compound & symmetry & case & method & remark & result \\
\hline
MgCd2S3 & No. 36 & (100)-oriented surface, top layer CdS, then MgS & r2SCAN meta-GGA & - & surface relaxation Δz of the outer S atoms (relative to the slab center, outward positive) 0.12 Å; surface relaxation Δz of the outer Cd atoms (relative to the slab center, outward positive) -0.45 Å \\
DyCoGa5 & P4/mmm & (100) surface, ending in half a plane of Ga over DyCoGa2 & r2SCAN meta-GGA & - & directionally averaged tensile surface stress 1.7 N/m \\
SrMg2S3 & No. 164 & point defect V_Sr, in the growth that favours it most & r2SCAN with HSE06 band edges & further charges may be stable & defect formation energy at mid-gap -0.65 eV \\
Cu3VTe3S & No. 160 & point defect H_i, in the growth that favours it most & r2SCAN with HSE06 band edges & - & E_f(q = +1, EF = E_VBM) 1.55 eV; E_f(q = 0, EF = E_VBM) 1.93 eV; E_f(q = -1, EF = E_VBM) 2.55 eV \\
Mn2Ga2S5 & No. 164 & (0001)-oriented surface, top layer S, then Ga, from the bulk band edges & HSE06 hybrid DFT & - & ionization potential 5.2 eV \\
HfTe & No. 129 & - & r2SCAN+rVV10 & - & layer strain upon isolation from the bulk -0.4 %; layer-to-layer distance in the crystal 7.20 Å; minimum interatomic separation between neighbouring layers 3.88 Å \\
GeAsS & No. 52 & point defect Cl_S & HSE06 hybrid DFT & further charges may be stable & (+1/−1) thermodynamic transition level above the valence band edge 1.74 eV; (+1/−1) thermodynamic transition level below the conduction band edge 0.85 eV \\
HfTi2O & No. 65 & (110)-oriented surface, top layer half a layer of O, then Ti & r2SCAN meta-GGA & - & surface energy σ 2.4 J m⁻² \\
CoNb4S8 & P63/mmc & (0001) surface, ending in half a plane of Co over 4 S & r2SCAN meta-GGA & - & work function φ 5.0 eV \\
Ba5ZrN4F2 & No. 38 & (100)-oriented surface, top layer BaF2, then Ba2N, from the bulk band edges & HSE06 hybrid DFT & The ionisation energy lies outside the usual range, so it may be wrong & electron affinity 0.2 eV \\
BaNb2V2O11 & No. 166 & (0001)-oriented surface, top layer half a layer of Ba, then O, from the bulk band edges & HSE06 hybrid DFT & - & electron affinity 2.7 eV \\
BaHg & No. 221 & (100)-oriented surface, top layer Hg, then Ba & r2SCAN meta-GGA & - & work function φ 3.6 eV \\
FePdMnAl & No. 107 & disordered solid solution & r2SCAN meta-GGA & - & mean absolute spin magnetic moment within Fe atomic spheres 2.53 μ_B; mean absolute spin magnetic moment within Pd atomic spheres 0.06 μ_B; mean absolute spin magnetic moment within Mn atomic spheres 3.68 μ_B \\
Nb5B6 & Cmmm & - & r2SCAN meta-GGA & - & mean atomic volume 11 A^3/atom \\
magnesium oxide & - & (F_O + F_O) complex & PBE0 & - & (+2/0) thermodynamic transition level above the valence band edge 6.37 eV \\
Y0.375Ca0.625TiO3 & No. 62 & disordered solid solution & r2SCAN+U & - & E_form -3.5 eV/atom \\
CsCdAuS2 & No. 67 & (010)-oriented surface, top layer half a layer of Cs, then S, from the bulk band edges & HSE06 hybrid DFT & - & electron affinity 0.1 eV \\
zircon-type hafnium silicate & - & (Ti_Hf + H_i) complex & r2SCAN meta-GGA & - & (+1/0) thermodynamic transition level above the valence band edge 2.95 eV; (0/−2) thermodynamic transition level above the valence band edge 4.35 eV; (−2/−3) thermodynamic transition level above the valence band edge 5.75 eV \\
K2SnCl4·H2O & No. 62 & (011)-oriented surface, top layer K, then ClH, from the bulk band edges & r2SCAN meta-GGA & - & electron affinity 1.6 eV \\
ZnMnScS4 & No. 74 & (011)-oriented surface, top layer half a layer of Mn, then Zn & r2SCAN meta-GGA & - & work function φ 4.9 eV \\
Cd2SnSiP4 & I-4 & Tm on Cd's site, site 2c at 0 0.5 0.25, in the growth that favours it most & r2SCAN with HSE06 band edges & - & E_f(q = +1, EF = E_VBM) 0.56 eV; E_f(q = 0, EF = E_VBM) 2.40 eV; E_f(q = -1, EF = E_VBM) 4.28 eV; E_f(q = -2, EF = E_VBM) 6.58 eV; E_f(q = -3, EF = E_VBM) 8.89 eV \\
CdGaSbSe & No. 160 & point defect Ga_Cd & r2SCAN+rVV10 with HSE06 band edges & - & (+1/0) thermodynamic transition level above the valence band edge 0.96 eV; (+1/0) thermodynamic transition level below the conduction band edge 0.01 eV \\
RbSbBrF3 & No. 2 & (1-10)-oriented surface, top layer F, then Sb, from the bulk band edges & r2SCAN meta-GGA & - & ionization potential 6.3 eV \\
bixbyite yttrium oxide & - & (Hf_Y + Zr_Y) complex & r2SCAN meta-GGA & - & Eb ((Hf_Y–Zr_Y)^+2 formed from Hf_Y^+1 + Zr_Y^+1, positive if bound) -0.30 eV; Eb ((Hf_Y–Zr_Y)^+1 formed from Hf_Y^+1 + Zr_Y^0, positive if bound) 0.01 eV; Eb ((Hf_Y–Zr_Y)^0 formed from Hf_Y^0 + Zr_Y^0, positive if bound) 0.16 eV \\